First-principles data

Within HSE06, Al2 C3 Ga1 Zr6 [C2/m] is found to have a cell volume per atom of 17.0 Å^3/atom. F6 Nb1 Zn1 [P312] (under 20 GPa pressure) was studied in r²SCAN, where its cell volume per atom equals 10.4 Å^3/atom.